DFT (PBE) run on ZrWAlC (P-6m2) finished: N(E) within ~0.4 eV of E_F = 0.514 states/eV per atom
LAK run on Pb6SnS7 (R-3m) finished: computed band gap = 0.90 eV
optB88-vdW run on TaNbCN (Cm), +1.2% uniaxial strain along [100] finished: V/N = 11.4 Å³ per atom
DFT (LDA) run on Al3As2Sb (P3m1), +1% biaxial strain in the (0001) plane finished: computed band gap = 0.35 eV
PBEsol+U run on NaReO4 (I41/a) finished: electron effective mass = 2.92 m_e
r2SCAN+D3(BJ) run on Sn5ZnO6 (Pmm2), -2% uniaxial strain along [010] finished: strain energy = 0.645 meV/atom, uniaxial tensile stress (negative in compression) = -0.572 GPa
DFT (PBEsol) run on Ta2Nb2OSe7, two-dimensional structure (remark: doubtful) finished: work function Φ = 4.80 eV
hybrid DFT (HSE06) run on Pb2SnTiO6 (Pmm2) finished: computed band gap = 3.10 eV